Task: estimate the GFN1-xTB (tight binding) result for 4H-silicon carbide (P6₃mc) (+1% isotropic strain within the (0001) plane).
Answer: energy relative to the unstrained cell 3.408 meV/atom and mean in-plane stress, positive in tension 4.750 GPa

Q: What does PET-OMAD-S+D3(BJ) (machine-learned potential) give for ordered W₀.₅Mo₀.₅STe (Cm)?
A: The volume is 20.1 Å³ per atom.

Q: What does PET-MAD-S 1.6 (machine-learned potential) give for Ti₂VC₂Si (P6₃mc)?
A: The elastic constant C44 is 164.4 GPa.

Q: What does r2SCAN give for CoTaSi₂ (Pmmm)?
A: The volume is 13.0 Å³ per atom.

Task: estimate the PBE result for fluorite-type cobalt disilicide (Fm3̄m) (+0.75% isotropic strain within the (001) plane) (remark: without LO-TO splitting).
Answer: top optical phonon 332 cm⁻¹

Task: estimate the PBEsol result for Mg₄Ir₁₀CoNiB₄ (P4/m).
Answer: net moment 0.13 μB per atom

Task: estimate the rev-vdW-DF2 result for WReSe3Te (P3m1).
Answer: bulk modulus 44 GPa

Q: What does PBE give for SnCSi₂O₈ (C2) (-1.5% isotropic strain within the (010) plane)?
A: The volume is 12.5 Å³ per atom.

Task: estimate the PBE result for HoDy2Ni (Pnma).
Answer: energy of formation -0.26 eV per atom

Task: estimate the r²SCAN+rVV10 result for ordered In₀.₇₅Ga₀.₂₅P₀.₂₅Sb₀.₇₅ (Pmm2) (+3.6% uniaxial deformation along [001]).
Answer: uniaxial stress, positive in tension 1.696 GPa

Q: What does PBE0 give for rock-salt strontium selenide (-1.2% uniaxial deformation along [001])?
A: The calculated smallest direct gap is 4.623 eV.
In the lab, unstrained SrSe (NaCl structure, Fm-3m) shows a smallest direct gap of 4.47 eV (2 K, at X).

Q: What does HSE06@PBE give for a sheet of GeTe?
A: The electron affinity is 3.19 eV.